First-principles data

When a neutral Se self-interstitial (Seᵢ) in trigonal Cd₅HgS₄Se₂ [P3m1] (36-atom simulation cell) is calculated with DSH, the theoretical largest gap near EF is 1.428 eV and the theoretical occupied-unoccupied gap is 1.428 eV. We ran HSE06@PBE on a neutral Ca vacancy defect (Vac_Ca) in cotunnite-type CaH₂ [Pnma] (24-atom simulation cell) and found that its theoretical largest gap near EF is 3.520 eV and its theoretical occupied-unoccupied gap is 3.520 eV.